Calculated properties

crystal  system  method  thermochemical threshold at 0 K [eV]
gas-phase dissociative ionization e⁻ + CHCl=CHCl → CHClCCl⁺ + H + 2 e⁻  parent molecule: (Z)-1,2-dichloroethylene  r2SCAN-D4//ωB97X-D3(BJ)  13.14